{"compound": "wurtzite AlN", "space_group": "P63mc", "system": "Ru on Al's site, charge +2, spin 1/2, about Cs symmetry, nucleus: Al with 4 N at 1.87 to 1.96 Å, 3.2 Å from the atom with the most spin", "method": "HSE06", "²⁷Al quadrupolar coupling constant [MHz]": 6.94, "η_EFG": 0.22, "N↑ − N↓ in the atom's Voronoi cell [electrons]": 0.007, "N_s↑ − N_s↓ in the atom's PAW sphere [electrons]": 0.001, "site-projected net spin of p character (PAW sphere) [electrons]": 0.005, "integrated d spin density inside the atomic PAW sphere [electrons]": 0.002}